At the HSE06+D3(BJ) level, a sheet of Ga4Se3S (C2/m) (2 layers) shows a mean electron mass of 0.28 electron masses.
According to HSE06, the (10$\bar{1}$0) face of Na$_{3}$Ba$_{3}$PBi$_{2}$ (P$\bar{6}$2m, No. 189) (film 7.2 angstroms in thickness) has an ionization potential of 3.16 eV.
At the PBEsol level, the (101) face of ZnPt$_{4}$Fe (P4/mmm, No. 123) (film 10.6 angstroms in thickness) shows a net moment of 0.63 μB per atom.
According to PBEsol, the (010) face of CuCo$_{2}$Ru$_{3}$ (Amm2, No. 38) (film 5.2 angstroms in thickness) has a surface energy of 3.01 J/m².
According to r²SCAN, the (001) face of cubic Zr$_{2}$C (film 9.3 angstroms in thickness) has a mean distance to the nearest neighbour of 2.266 Å, a distance between the film's outermost nuclei of 7.128 Å and a shortest distance between two atoms of 2.247 Å.
At the LDA level, a neutral H interstitial defect (H_i) in Cd4SSeTe2 (P-4m2, No. 115) (32-atom cell) shows a theoretical widest gap near the Fermi level of 0.310 eV and a theoretical gap between filled and empty levels of 0.000 eV.
According to PBEsol, Cd$_{6}$SeTe$_{5}$ (C2, No. 5) has a lattice constant a of 7.670 Å, a lattice constant b of 4.494 Å and a lattice constant c of 20.31 Å.
According to r²SCAN+rVV10, neutral Al$_\text{i}$ in Al$_{5}$InSb$_{6}$ (P3m1, No. 156) (48-site supercell, all Δμ = 0 relative to the elemental phases) has a defect formation energy of 2.66 eV.